Computed values

pristine Cu(111), full inhibitor layer of 1-octanethiol (bound by OctSH → C8H17S* + ½ H2), supercell area 1.48 nm², surface density 6.1 molecules per nm² by r²SCAN+rVV10 => ⟨d(S–Cu)⟩ for bonds to the surface 2.31 Å, mean Bader charge of the largest adsorbed fragment of a molecule -0.42 e, dipole moment change per cell with respect to the uninhibited surface (positive end outward = positive) 1.63 e Å